r2SCAN+rVV10 run on chalcopyrite AgAlS₂ (#122) finished: lattice thermal conductivity along a at 300 K by the Boltzmann equation in r2SCAN = 1.09 W/(m K), lattice thermal conductivity along b at 300 K by the Boltzmann equation in r2SCAN = 1.09 W/(m K), lattice thermal conductivity along c at 300 K by the Boltzmann equation in r2SCAN = 0.98 W/(m K), free path beyond which half of the heat is carried at 300 K by the Boltzmann equation in r2SCAN = 4.4 nm, mean lattice thermal conductivity with one isotope of each element at 300 K by the Boltzmann equation in r2SCAN = 1.06 W/(m K), share of the heat-carrying phonons' scattering that is by four-phonon collisions at 300 K by the Boltzmann equation in r2SCAN = 34.3 %
r2SCAN+D4 run on α-MoO₃ finished: lattice thermal conductivity along a at 300 K by the Boltzmann equation in r2SCAN = 2.11 W/(m K), lattice thermal conductivity along b at 300 K by the Boltzmann equation in r2SCAN = 11.30 W/(m K), lattice thermal conductivity along c at 300 K by the Boltzmann equation in r2SCAN = 9.31 W/(m K), share of the heat-carrying phonons' scattering that is by four-phonon collisions at 300 K by the Boltzmann equation in r2SCAN = 12.0 %, free path beyond which half of the heat is carried at 300 K by the Boltzmann equation in r2SCAN = 13.8 nm, mean lattice thermal conductivity with one isotope of each element at 300 K by the Boltzmann equation in r2SCAN = 7.65 W/(m K)